Simulation summary

LAK gives Ta4WMoAg2 in Amm2 (on the lattice of Ta4WMoRu2) a calculated electronic band gap of 0.0 eV.
LAK predicts that tetragonal NiAu₂Zn in P4/mmm has a calculated electronic band gap of 0.0 eV.
HISS predicts that rhombohedral Cd₃ZnSeTe₃ in R3m has a calculated electronic band gap of 1.6 eV.
rVV10 gives monoclinic IrSnSe₄ in C2/m ((100) plane strained biaxially by +1.6%) a calculated electronic band gap of 0.0 eV.
DSH predicts that monoclinic Mg₃CdHg₂Te₆ in C2/m has a calculated electronic band gap of 1.6 eV.
r²SCAN predicts that cubic LiF in Fm3̄m ((110) plane strained biaxially by -1.6%) has a calculated electronic band gap of 10.8 eV. Measurements on unstrained LiF (Fm-3m) find a band gap of 13.7 eV (single crystal, optical absorption).
HSE predicts that trigonal MgZn₂SeTe₂ in P3m1 (under uniaxial strain of +1.2% in the [0001] direction) has a calculated electronic band gap of 1.5 eV.
HSE gives monoclinic OsTlOCl₄ in C2/m ((100) plane strained biaxially by +3%) a calculated electronic band gap of 0.0 eV.
HSE predicts that cubic Zr₃As₄ in I4̄3d has a calculated electronic band gap of 0.0 eV.
HSE gives trigonal SrZrAg₂Zn₂ in P3̄m1 a calculated electronic band gap of 0.0 eV.
HSE predicts that tetragonal IrNiCu in I4mm (at a pressure of 10 GPa) has a calculated electronic band gap of 0.0 eV.
r²SCAN gives trigonal Ga₃Al₃Sb₅As in P3m1 a calculated electronic band gap of 0.4 eV.